We ran r2SCAN on r2SCAN+rVV10 geometries on a surface Al atom (bonded to 6 Ni and 3 Al, and to O and C of the adsorbate; 0.1 Å above the adsorbate-free surface's top heavy atom; one of 2 alike) beside intact adsorbed Mo(CO)6 on clean NiAl(110) (coverage = 1.08/nm2) (remark: at best metastable, as a reacted form is lower) and found that its Al Bader charge (ground state) is 1.83 e and its q_Bader(Al) with the core hole (hole charge included) is 0.47 e.
When neutral Si–N hydrolysis of Si(OH)3-N(SiH3)2 (Si3N4 cluster model) in water (3 additional explicit water molecules, pure water, associative mechanism) is calculated with ωB97M-V/C-PCM//B3LYP-D4 (remark: this method missed its lab check), the ΔG of the reactant complex vs. separated reactants (25 °C) is 11.9 kJ/mol, the G_rel of the 1st intermediate (adduct, T = 25 °C, referenced to separated reactants) is 99.9 kJ/mol, the ΔG(separated reactants → TS2) at 25 °C (H transfer) is 107.3 kJ/mol, the Gibbs energy ΔG of the 2nd intermediate (addition complex) relative to the infinitely separated reactants at 25 °C is 52.2 kJ/mol, the ΔG(TS3, Si–N cleavage) vs. separated reactants at 25 °C is 56.0 kJ/mol and the Gibbs free energy of the product complex relative to the separated reactants at 25 °C is -6.8 kJ/mol.
When wurtzite AlN with 16.7% In on the cation sublattice ((0001) film, -1% epitaxial strain, one Al40In8N48 SQS supercell) is calculated with DFT-r2SCAN (remark: not checked against measurements), the lattice constant a is 3.145 Å and the c lattice parameter is 5.137 Å.
When interstitial H in W2C in P-31m (most stable site, H next to 6 W and 2 C) is calculated with DFT-r2SCAN (remark: rough, from a coarse k-mesh), the trace of the relaxation volume tensor is 1.0 Å3.
When the abstraction reaction WCl5 + CH3 → WCl4 + CH3Cl in the gas phase is calculated with transition-state theory with Eckart tunneling on PBE0-D3(BJ)//ωB97X-D3(BJ) (remark: not checked against measurements; strong spin-orbit coupling is left out), the log₁₀ of the rate coefficient in cm³ molecule⁻¹ s⁻¹ at 100 °C in the high-pressure limit is -11.9, the log₁₀ of the rate coefficient in cm³ molecule⁻¹ s⁻¹ at 200 °C in the high-pressure limit is -11.9, the log₁₀ of the rate coefficient in cm³ molecule⁻¹ s⁻¹ at 300 °C in the high-pressure limit is -11.9 and the log₁₀ of the rate coefficient in cm³ molecule⁻¹ s⁻¹ at 400 °C in the high-pressure limit is -11.9.
We ran HSE06 on r2SCAN geometries on the (112) antiphase boundary in boron monoarsenide (BAs) in F-43m (average of two inequivalent boundaries) (remark: not checked against measurements) and found that its fault energy per unit area is 777 mJ/m².
When polar orthorhombic Hf0.5Zr0.5O2 containing Sn on 6.25% of cation sites and uncompensated V_O on 3.12% of O sites (unstressed, one Hf15Zr15Sn2O62 SQS, uniform polarization inversion, polar → tetragonal → reversed polar) is calculated with HSE06 on r2SCAN+rVV10 geometries (remark: the tetragonal structure is distorted), the calculated band gap Eg (at the transition state) is 3.7 eV.
We ran HSE06 + Boltzmann transport with a constant mean free path on CaNiGeH in P4/nmm (crystal structure from r2SCAN) (remark: not checked against measurements) and found that its Δρ⊥/ρ0 (orbital, averaged over three axes, Bλ = 100 T·nm) is 1.2 %, its Δρ⊥/ρ0 (orbital, averaged over three axes, Bλ = 1000 T·nm) is 57 %, its longitudinal orbital MR (three-axis average, field × mean free path = 100 T nm) is 0.079 % and its longitudinal orbital MR (three-axis average, field × mean free path = 1000 T nm) is 2.3 %.
We ran ωB97M-V//ωB97X-D3(BJ) on gaseous SbCl2 (name: antimony dichloride) (remark: not checked against measurements) and found that its vertical ionization energy is 8.43 eV, its adiabatic ionization energy (AIE) is 8.33 eV and its E(neutral) − E(anion) with both at the neutral equilibrium geometry is 1.66 eV.
We ran ωB97M-V/SMD//B3LYP-D4 on the second intermediate in the aqueous cleavage of the Si-Si bond of SiH-Si at a corner of a ten-atom cage cut from silicon and capped with H, as on a (111) face (a cluster model of silicon) by water (3 further explicit waters, in pure water, associative path; at this point: with the bond broken and a new group on the center) and found that its intrinsic atomic orbital partial charge on the central silicon atom is 0.69 e, its IAO charge on the leaving Si is -0.26 e and its Wiberg bond order of the new Si–O bond is 0.73.
When the C2H6/W(110) adsorption system is calculated with detailed balance with unit sticking on rev-vdW-DF2 (remark: this method missed its lab check on binding energies), the log10(kd/s⁻¹) for desorption at 200 °C is 11.8, the log10(kd/s⁻¹) for desorption at 300 °C is 12.1 and the log10(kd/s⁻¹) for desorption at 400 °C is 12.3.
We ran r2SCAN ΔSCF on HSE06 geometries on a Si atom (bonded to 3 C at 1.88 to 1.89 Å; 0.0 Å from the defect's centre; 0.8 Å into the 4H-SiC from the interface at the Si face (0001) of 4H-SiC) at a Si dangling bond (backed by three C) (charge 0; spin moment 1 μB; 0.8 Å into the 4H-SiC from the interface at the Si face (0001) of 4H-SiC) in a stack of 4H-SiC with SiO2 films on its polar faces (model 2) (remark: atoms' shifts narrowly missed their lab check; one small model of the interface; the mean of any spin-split line; the frozen core made Si's shifts 12% too large in test molecules) and found that its Si 2p CLS vs. the mean BE inside defect-free 4H-SiC is -0.25 eV.